DFT results

With r²SCAN, we obtain for KMg2BO3Cl2 (space group R32, rhombohedral) a harmonic average of the effective mass of holes over crystal directions of 3.951 m0 and a highest phonon frequency at q = 0 for the cell used in the calculation of 1275 cm⁻¹.
Calculations on Ca2PtO4 (space group Cmmm, orthorhombic) with GGA-PBEsol (remark: doubtful) yield a harmonic average of the effective mass of holes over crystal directions of 1.655 m0.
With GLLB-SC, we obtain for SrSeS (space group Cmcm, orthorhombic) a harmonic average of the effective mass of holes over crystal directions of 0.766 m0.
With WC, we obtain for Y2Ag2TeSe3 (space group Cm, monoclinic) a harmonic average of the effective mass of holes over crystal directions of 0.419 m0.
With rVV10, we obtain for Hf3S5Te (space group P31m, trigonal) a harmonic average of the effective mass of holes over crystal directions of 0.608 m0, a VRH shear modulus G of 21.68 GPa, a Young's modulus (Voigt–Reuss–Hill average) of 53.41 GPa, an elastic constant C11 of 119.2 GPa and an elastic constant C12 of 23.28 GPa.
With LDA, we obtain for B5N4As (space group I-4) a harmonic average of the effective mass of holes over crystal directions of 0.627 m0.
Calculations on CdMg5S5Se (space group P3m1) with r²SCAN yield a harmonic average of the effective mass of holes over crystal directions of 0.730 m0.
With rVV10, we obtain for Ge2SeTe (space group R3m, rhombohedral) a harmonic average of the effective mass of holes over crystal directions of 0.314 m0, a VRH shear modulus G of 11.51 GPa, a Young's modulus (Voigt–Reuss–Hill average) of 30.63 GPa, an elastic constant C11 of 65.47 GPa and an elastic constant C12 of 27.46 GPa.